TaBr4 adspecies on the Al termination of Al3Ta(110) / rev-vdW-DF2 / shortest Ta-Ta bond length at the adsorbate/surface interface: 2.70 Å / shortest Ta-Al distance (adsorbate Ta, surface Al): 2.99 Å / shortest Br-Al distance (adsorbate Br, surface Al): 2.56 Å / maximum Ta-Br bond length within the adsorbate: 2.66 Å
Ta(N(CH3)2)4* on Si-terminated TaSi2(10-12) / rev-vdW-DF2 / shortest Ta-Ta bond length at the adsorbate/surface interface: 2.88 Å / shortest Ta-Si distance (adsorbate Ta, surface Si): 2.91 Å / shortest N-Si distance (adsorbate N, surface Si): 1.89 Å / maximum Ta-N bond length within the adsorbate: 2.35 Å / maximum C-N bond length within the adsorbate: 1.48 Å